According to DFT-PBEsol, Ta4GaAlC2(11-20) (space group P-6m2) (7.7 Å slab) has a surface formation energy of 3.0 J m-2.

According to DFT-PBEsol, Sc4Ti4Si3Ge (space group I4mm) has a calculated electronic band gap of 0.0 eV.

At the WC level, Ca2Pt4AuSn3 (space group P-4m2) shows a density of states within about 0.4 eV of the Fermi energy of 0.441 states/eV per atom.

At the DFT (r2SCAN) level, nickel-site palladium (Pd_Ni) in Co6PtNi2Al3 (space group P-1) (substitution level 1/4) (remark: doubtful) shows a substitutional energy of -0.2 eV.

At the r2SCAN+rVV10 level, vanadium-site chromium (Cr_V) in V2GaC MAX phase (substitution level 1/16) shows a substitutional energy of 1.1 eV.

At the DFT-PBEsol level, SrCaNi3(11-20) (space group P3m1) (8.0 Å slab) shows a surface formation energy of 1.1 J m-2.

According to hybrid DFT (HSE06), LaCuS2(11-20) (space group P3m1) (10.1 Å slab) has a calculated minimum direct energy gap of 2.788 eV.

At the DFT-PBEsol level, an atomically thin sheet of SnPt2O6 (space group C2/m) (1 monolayer) (remark: doubtful) shows a conduction-band effective mass of 1.46 m0.

According to hybrid DFT (HSE06), ordered Sn0.5Ge0.5 (space group Cm) (remark: doubtful: it includes the strain energy of another functional's geometry) has a ΔEf of 0.1 eV atom⁻¹.

According to DFT (r2SCAN), Mg2CuAs2O8 (space group P-1) has a ΔEf of -1.9 eV atom⁻¹.

According to r2SCAN+SOC, Nb4GeC2Sb (space group P-6m2) has a density of states within about 0.4 eV of the Fermi energy of 0.434 states/eV per atom.

According to DFT-PBEsol, CaRu4Sn6(001) (space group I-42m) (9.8 Å slab) has a vacuum work function of 4.6 eV.

At the DFT (r2SCAN) level, Y3Ga (space group Cmmm) shows a volume per atom of 28 Å3/atom.

According to DFT (r2SCAN), Zr2Rh2Ag (space group P4/mbm) has a calculated electronic band gap of 0.0 eV.

According to DFT-PBEsol, Cu3AgAl4O8 (space group R-3m) has an ε(0) of 10.

At the DFT-PBEsol level, ordered Hf0.8Ti0.2N(100) (space group I4/m) (14.1 Å slab) shows a calculated electronic band gap of 0.0 eV.

According to PET-OMat-S (machine-learned potential), Mn3Fe3Sn2 (space group Pm) has a bulk modulus B of 84 GPa.

At the r2SCAN+SOC level, a neutral silicon-on-magnesium antisite defect (Si_Mg) (next to 2 Mg, 8 Rh and 4 Si) in Mg2Rh3Si (space group Cmmm) (supercell size: 36 atoms, reference: pure elements) (remark: doubtful: it includes the strain energy of another functional's geometry) shows a defect formation enthalpy ΔHf of -0.8 eV.

According to DFT (r2SCAN), the (11-20) surface of SrHfP2 (space group R3m) (11.5 Å film) has a surface formation energy of 1.0 J m-2.

According to r2SCAN+SOC, a neutral Au-on-Pt antisite (site 1 of 2) in Pt4AuZn10 (space group C2/m) (45-atom cell) has a density of states within about 0.4 eV of the Fermi energy of 0.314 states/eV per atom.

According to DFT-PBEsol, molybdenum-site gold (Au_Mo) in Mo3Ir (space group Pm-3n) (substitution level 1/24) has a substitutional energy of 1.0 eV.

According to r2SCAN-L, the neutral tantalum vacancy (V_Ta) (next to 5 Pd and 9 Ta) in Ta3Pd2 (space group I4/mmm) (25-atom supercell) has a density of states within about 0.4 eV of the Fermi energy of 0.786 states/eV per atom.

According to DFT (r2SCAN), ordered Ta0.25Nb0.75Co2 (space group Imm2) (remark: doubtful) has an E_mix (ref. TaCo2 and NbCo2, both P63/mmc) of 0.358 meV per atom.

At the DFT (LDA) level, C substituting for N (next to 3 Cr and 3 Nb) in Cr2NbMoN4 (space group P3m1) (1 in 16) shows a density of states within about 0.4 eV of the Fermi energy of 0.516 states/eV per atom.